compound	space group	theory	result
Ca$_6$Sc$_2$N$_2$Bi$_3$Sb	C2, No. 5	PET-OMat-S (machine-learned potential)	highest zone-center phonon frequency of the computed cell 460.1 cm-1; formation energy referenced to the Immm phases of Ca$_3$ScNSb$_2$ and Ca$_3$ScNBi$_2$ 0.974 meV atom⁻¹
Au2Bi2O2SeS	Imma	SevenNet-l3i5 (machine-learned potential)	highest zone-center phonon frequency of the computed cell 433.9 cm-1; formation energy referenced to the Cmme phases of AuBiOS and AuBiOSe 6.736 meV atom⁻¹
Ba$_2$SrMnS$_4$O$_2$	I4/mmm, No. 139	SevenNet-l3i5 (machine-learned potential)	highest zone-center phonon frequency of the computed cell 518.3 cm-1
Sr3SnGe2F18	Immm	SevenNet-0 (machine-learned potential)	highest zone-center phonon frequency of the computed cell 620.1 cm-1; formation energy referenced to the Fm$\bar{3}$m phases of SrSnF$_6$ and SrGeF$_6$ 3.164 meV atom⁻¹
CaIn$_2$Te$_2$S$_2$	C2, No. 5	PET-MAD-S 1.6+D3(BJ) (machine-learned potential)	highest zone-center phonon frequency of the computed cell 314.1 cm-1
Sr$_4$MoWO$_8$	Cmmm, No. 65	MACE-MPA-0 (machine-learned potential)	highest zone-center phonon frequency of the computed cell 857.3 cm-1
Sr$_2$Ba$_3$CdPb$_2$Te$_8$	C2/m, No. 12	SevenNet-l3i5 (machine-learned potential)	highest zone-center phonon frequency of the computed cell 123.3 cm-1
CsKIn$_3$	I4/mmm, No. 139	PET-OMat-S (machine-learned potential)	highest zone-center phonon frequency of the computed cell 178.2 cm-1
Au$_2$AlGaS$_4$	I222, No. 23	optB88-vdW	highest zone-center phonon frequency of the computed cell 446.3 cm-1
Ti6TaMoCu4	I4/mmm	PET-OMat-S (machine-learned potential)	highest zone-center phonon frequency of the computed cell 249.0 cm-1
ZrTaNb9	Cm	MACE-MPA-0 (machine-learned potential)	highest zone-center phonon frequency of the computed cell 185.8 cm-1; formation energy referenced to the C2/m phases of Ta$_2$Nb$_9$ and Zr$_2$Nb$_9$ 5.928 meV atom⁻¹
BaMg$_2$N$_2$O$_8$	P$\bar{3}$, No. 147	DFT (PBEsol)	highest zone-center phonon frequency of the computed cell 1085 cm-1
PbCd$_3$SnTe$_5$	Cm, No. 8	PET-OMat-S (machine-learned potential)	highest zone-center phonon frequency of the computed cell 120.2 cm-1
Ag2CdGeTe2S2	C2	PET-OMat-S (machine-learned potential)	highest zone-center phonon frequency of the computed cell 310.6 cm-1
TiNb$_5$Ni$_6$	Immm, No. 71	PET-OMat-S (machine-learned potential)	highest zone-center phonon frequency of the computed cell 294.9 cm-1
Ti$_4$CoNi$_3$	Amm2, No. 38	SevenNet-0 (machine-learned potential)	highest zone-center phonon frequency of the computed cell 259.3 cm-1